DFT results

[r2SCAN, for the best-conducting or the mean polarisation] yttrium thorium phosphide Y3Th12P16 (space group Im-3m, cubic): ħω_p of the lowest plasmon (most conductive polarisation or polarisation average) = 1.37 eV
[DFT (r2SCAN)] NaOH·H2O (space group Pna21, orthorhombic): theoretical density = 1.83 g/cm³, E_compound − E_competing phases = 23 meV atom⁻¹, cohesive energy of the solid = 3.54 eV per atom [lab value: NaOH(H2O) (Pbca): density 1710 kg/m³, or 1.71 g/cm³]
[r2SCAN+rVV10] strontium yttrium selenide SrY4Se5 (space group R-3m, rhombohedral): formation enthalpy = -2.10 eV per atom
[r2SCAN+rVV10] intermetallic ScZrTc (space group I4mm, tetragonal) (remark: the magnetic order is undecided): max. atomic moment = 0.11 Bohr magnetons, magnetic polarization J = 0.06 T, modulus of the electron spin polarization P(E_F) = 41 %, magnetic energy difference ΔE = E_other − E_FM (lowest-energy other order) = 2 meV per magnetic atom
[r2SCAN+rVV10] ruthenium bismuth bromide RuBi4Br2 (space group C2/m, monoclinic): volume per atom = 31.4 Å³ per atom
[DFT (r2SCAN)] Mn4AlB4 (space group Immm): theoretical density = 5.85 g/cm³, cohesive energy of the solid = 4.98 eV per atom, density of states at the Fermi level = 0.405 per eV per atom
[optB86b-vdW] As1 I2 P1 Te2 (space group P3m1, trigonal): formation enthalpy = -0.04 eV per atom
[r2SCAN, for the best-conducting or the mean polarisation] CaYAu2 (space group Fm-3m) (remark: above a zero of ε1 at 2.35 eV that is too damped to count): ħω_p of the lowest plasmon (most conductive polarisation or polarisation average) = 11.21 eV
[r2SCAN+rVV10] lanthanum palladium silicide LaPdSi3 (space group I4mm, tetragonal): theoretical density = 6.00 g/cm³, E_compound − E_competing phases = -3 meV atom⁻¹, cohesive energy of the solid = 5.37 eV per atom, density of states at the Fermi level = 0.25 per eV per atom
[r2SCAN+rVV10, for the best-conducting or the mean polarisation] Ba2Zn (space group I4/mmm): ħω_p of the lowest plasmon (most conductive polarisation or polarisation average) = 7.58 eV
[r2SCAN with independent particles and HSE06's gap, where absorption reaches 1 per μm] gallium niobate (space group C2/m, monoclinic) (remark: by direct transitions alone, 0.38 eV above the indirect gap): photon energy at α = 1 × 10⁴ cm⁻¹ = 5.50 eV
[r2SCAN+rVV10 with independent particles and HSE06's gap, where absorption reaches 1 per μm] potassium copper telluride KCuTe (space group P63/mmc, hexagonal): photon energy at α = 1 × 10⁴ cm⁻¹ = 1.77 eV
[DFT (r2SCAN)] intermetallic Li2MgPd3 (space group P-3m1, trigonal): theoretical density = 6.74 g/cm³, cohesive energy of the solid = 3.26 eV per atom, density of states at the Fermi level = 0.315 per eV per atom
[r2SCAN+rVV10] Mn3SeS2 (space group Imm2): volume per atom = 22.1 Å³ per atom
[DFT (PBEsol)] bismuth aluminum oxide BiAlO3 (space group P4mm, tetragonal): formation enthalpy = -2.15 eV per atom
[hybrid DFT (HSE06)] sodium calcium silver antimonide NaCa2AgSb2 (space group Pmn21, orthorhombic): magnetic moment = 0.00 Bohr magnetons per atom